Simulation summary

Compound  System  Method  Remark  Result
aqueous Si(OH)2F-OSi(OH)3 + F⁻ reaction (Si–O cleavage, SiO2 cluster model)  2 added explicit waters, c(etchant) = 1 mol/L, along the associative path  DLPNO-CCSD(T)/CBS//B3LYP-D4 plus ωB97M-V/SMD solvation  this method missed its lab check  Gibbs free energy of activation ΔG‡ at 25 °C for the greatest climb from the reactants or any previously reached minimum 61.6 kJ mol⁻¹; log10 of the reaction rate per bond in 1/s from the Eyring equation at 25 °C with 1 M etchant 2.0
solution-phase oxidation by ClO⁻ of the Si–Ge linkage in SiH3–GeH3 (a cluster mimicking SiGe, with water as solvent)  3 addl. explicit H2O, 1 M etchant, alt. path (not lowest found), stepwise oxidation  ωB97M-V/C-PCM//B3LYP-D4  this method missed its lab check; the vibrations don't confirm a saddle; only the oxidant's O transfer was searched, and its Cl transfer may be much faster; ωB97M-V's barriers for Ge and SiGe are far above those from measured etch rates  Gibbs free energy of activation ΔG‡ at 25 °C for the greatest climb from the reactants or any previously reached minimum 57.3 kJ mol⁻¹
aqueous-phase scission of the zinc–selenium bond in Zn(OH)(H2O)2-SeH (a molecular model for ZnSe) by HCl  3 more waters included explicitly, 1 mol dm⁻³ etchant with its components already associated, metal first takes up the new ligand  LC-ωPBE-D3(BJ)/SMD//B3LYP-D4  this method missed its lab check; the metal has fewer neighbors than in many solids, so may react far more easily than its film; the metal may hold too few waters; ωB97M-V's barriers on metals are below measured ones  Gibbs free energy of activation ΔG‡ at 25 °C for the greatest climb from the reactants or any previously reached minimum 57.0 kJ mol⁻¹; decadic logarithm of the Eyring–Polanyi rate per bond in s⁻¹ at 25 °C with the pre-formed etchant complex at 1 mol dm⁻³ 2.8
the aqueous cleavage of the Si-O bond of SiF3-OSi(OH)3 (a cluster model of SiO2) by water  1 further explicit water, in pure water, associative path  ωB97M-V/SMD//B3LYP-D4  this method missed its lab check; the vibrations don't confirm a saddle  Gibbs free energy of activation ΔG‡ at 25 °C for the greatest climb from the reactants or any previously reached minimum 49.4 kJ mol⁻¹; log₁₀(k_TST/s⁻¹) per bond (pure H₂O, 25 °C) 4.1
solution-phase oxidation by HO2⁻ of the Ge–Si linkage in GeH(OH)2–SiH3 (a cluster mimicking SiGe, with water as solvent)  reactants plus 3 explicit H2O, etchant conc. 1 M, multistep oxidative route  ωB97M-V/SMD//B3LYP-D4  this method missed its lab check; ωB97M-V's barriers for Ge and SiGe are far above those from measured etch rates  activation free energy at 25 °C (largest rise from the reactants or any earlier minimum, on or off the pathway) 45.5 kJ mol⁻¹; log10 of the reaction rate per bond in 1/s from the Eyring equation at 25 °C with 1 M etchant 4.8
acid hydrolysis of the Si–N bond in the silicon nitride cluster model Si(OH)3-NHSiH3 by H3O⁺ in aqueous solution  etchant at 1 mol/L, no additional explicit waters, associative path  r2SCAN-D4/SMD//B3LYP-D4  this method missed its lab check; with so few waters the barrier may be far off; ωB97M-V's Si-N barriers are far below those from measured etch rates  Gibbs free energy of activation ΔG‡ at 25 °C for the greatest climb from the reactants or any previously reached minimum 53.9 kJ mol⁻¹; log10 of the reaction rate per bond in 1/s from the Eyring equation at 25 °C with 1 M etchant 3.3
aqueous-phase rupture of the Si–N linkage in Si(CH2SiH3)(OH)2-NHSiH3, a cluster mimicking SiCN, by a pair of HF molecules  3 additional explicit water molecules, 1 M preassociated etchant, associative pathway  r2SCAN-D4/SMD//B3LYP-D4  this method missed its lab check; ωB97M-V's Si-N barriers are far below those from measured etch rates  Gibbs free energy of activation ΔG‡ at 25 °C for the greatest climb from the reactants or any previously reached minimum 38.4 kJ mol⁻¹; decadic logarithm of the Eyring–Polanyi rate per bond in s⁻¹ at 25 °C with the pre-formed etchant complex at 1 mol dm⁻³ 6.1
oxidation of the Si-Ge bond in the SiGe cluster model Si(OH)F2-GeH3 by aqueous peracetic acid  reactants plus 3 explicit H2O, etchant conc. 1 M, multistep oxidative route  ωB97M-V/SMD//B3LYP-D4  this method missed its lab check; ωB97M-V's barriers for Ge and SiGe are far above those from measured etch rates  Gibbs free energy of activation ΔG‡ at 25 °C for the greatest climb from the reactants or any previously reached minimum 63.0 kJ mol⁻¹; log10 of the reaction rate per bond in 1/s from the Eyring equation at 25 °C with 1 M etchant 1.7; log_10 of the per-bond second-order Eyring rate constant (M⁻¹ s⁻¹) at 25 °C in the dilute limit 1.7
aqueous-phase scission of the silicon–oxygen bond in Si(OH)3-OSi(OH)3 (a molecular model for SiO2) by H3PO4  2 added explicit waters, c(etchant) = 1 mol/L, along the associative path  r2SCAN-D4/SMD//B3LYP-D4  this method missed its lab check  Gibbs free energy of activation ΔG‡ at 25 °C for the greatest climb from the reactants or any previously reached minimum 77.3 kJ mol⁻¹; log10 of the reaction rate per bond in 1/s from the Eyring equation at 25 °C with 1 M etchant -0.7
aqueous-phase Si–N bond cleavage by H2O in the silicon nitride model cluster SiF3-N(SiH3)2  associative pathway in pure water, 4 extra explicit H2O  r2SCAN-D4/SMD//B3LYP-D4  this method missed its lab check; ωB97M-V's Si-N barriers are far below those from measured etch rates  Gibbs free energy of activation ΔG‡ at 25 °C for the greatest climb from the reactants or any previously reached minimum 30.7 kJ mol⁻¹; log₁₀(k_TST/s⁻¹) per bond (pure H₂O, 25 °C) 7.4
aqueous oxidation of the Si-H bond of Si(OH)3-H by H2O2 with F⁻  +3 explicit H2O, [preassociated etchant] = 1 M, stepwise oxidation  ωB97M-V/C-PCM//B3LYP-D4  this method missed its lab check; probably too high, as this functional overestimates saddles with a long O-O bond  Gibbs free energy of activation ΔG‡ at 25 °C for the greatest climb from the reactants or any previously reached minimum 96.0 kJ mol⁻¹; decadic logarithm of the Eyring–Polanyi rate per bond in s⁻¹ at 25 °C with the pre-formed etchant complex at 1 mol dm⁻³ -4.0
cleavage of the Si–N bond in the oxynitride cluster model Si(OSiH3)2(NH2)–NHSiH3 of silicon oxynitride by F⁻ and NH4⁺ in water  3 additional explicit water molecules, 1 M preassociated etchant, associative pathway  ωB97M-V/SMD//B3LYP-D4  this method missed its lab check; ωB97M-V's Si-N barriers are far below those from measured etch rates  Gibbs free energy of activation ΔG‡ at 25 °C for the greatest climb from the reactants or any previously reached minimum 38.0 kJ mol⁻¹; decadic logarithm of the Eyring–Polanyi rate per bond in s⁻¹ at 25 °C with the pre-formed etchant complex at 1 mol dm⁻³ 6.1
the aqueous cleavage of the Si-O bond of Si(OH)F2-OSiH3 (a cluster model of SiO2) by H3PO4 with H3O⁺  3 further explicit waters, etchant at 1 mol/L, its parts already together, associative path  LC-ωPBE-D3(BJ)/SMD//B3LYP-D4  this method missed its lab check  Gibbs free energy of activation ΔG‡ at 25 °C for the greatest climb from the reactants or any previously reached minimum 64.9 kJ mol⁻¹; decadic logarithm of the Eyring–Polanyi rate per bond in s⁻¹ at 25 °C with the pre-formed etchant complex at 1 mol dm⁻³ 1.4
aqueous-phase scission of the silicon–oxygen bond in Si(OH)2F-OSiH3 (a molecular model for SiO2) by H3PO4  plus 6 explicit H2O, etchant conc. 1 M, proceeding associatively on a path other than the lowest found  LC-ωPBE-D3(BJ)/SMD//B3LYP-D4  this method missed its lab check  Gibbs free energy of activation ΔG‡ at 25 °C for the greatest climb from the reactants or any previously reached minimum 65.1 kJ mol⁻¹
aqueous cleavage of the Si-P bond of SiH2(OH)-PH2 (a cluster model of phosphorus-doped silicon) by water (helped by NH3)  3 added explicit waters, c(etchant) = 1 mol/L, along the associative path  ωB97M-V/SMD//B3LYP-D4  this method missed its lab check  Gibbs free energy of activation ΔG‡ at 25 °C for the greatest climb from the reactants or any previously reached minimum 52.0 kJ mol⁻¹; log10 of the reaction rate per bond in 1/s from the Eyring equation at 25 °C with 1 M etchant 3.7; log_10 of the per-bond second-order Eyring rate constant (M⁻¹ s⁻¹) at 25 °C in the dilute limit 3.7
aqueous-phase attack of the HF2⁻ ion that cleaves the Si–N bond of Si(NH2)2(OH)-NHSiH3 (a cluster representing silicon nitride)  plus 2 explicit H2O, etchant conc. 1 M, proceeding associatively on a path other than the lowest found  DLPNO-CCSD(T)/CBS//B3LYP-D4 plus ωB97M-V/SMD solvation  this method missed its lab check; ωB97M-V's Si-N barriers are far below those from measured etch rates  Gibbs free energy of activation ΔG‡ at 25 °C for the greatest climb from the reactants or any previously reached minimum 91.5 kJ mol⁻¹